Calculated properties

formula, symmetry, method, electron effective mass m* [m_0]
ScGeSe3, R-3, rVV10, 1.01